Task: estimate the r2SCAN+D4 result for HfTe5 (space group Cmcm).
Answer: shear modulus μ 12 GPa and E 30 GPa

Q: What does r2SCAN+rVV10 give for Pb26BeS27 (space group R3m)?
A: The D$_{calc}$ is 7.35 g/cc, the ΔE vs. competing phases is 24 meV atom⁻¹ and the cohesive energy of the solid is 3.75 eV atom⁻¹.

Task: estimate the r²SCAN result for the FeRuP (11-20) surface (space group P-62m).
Answer: surface energy γ 2.0 J m-2

Task: estimate the r2SCAN+rVV10 result for MgSb$_2$Te$_2$ (space group R-3m).
Answer: net spin moment 0.0 μB per atom

Task: estimate the r²SCAN result for the BaCd$_2$O$_3$ (011) surface (space group Immm).
Answer: surface energy γ 0.8 J m-2

Experiment gives Ba3(AsO4)2 (R-3m) a formation enthalpy of -3421.7 kJ/mol (298.15 K).
Task: estimate the r²SCAN result for Ba$_3$(AsO$_4$)$_2$ (barium orthoarsenate) (space group R-3m).
Answer: heat of formation -2.5 eV atom⁻¹

Task: estimate the r2SCAN+U result for Fe5O8 (space group C2/m).
Answer: B$_0$ 162 GPa

Q: What does HSE give for GaGe$_2$Bi (space group I-42d)?
A: The calculated E$_{gap}$ is 0.0 eV.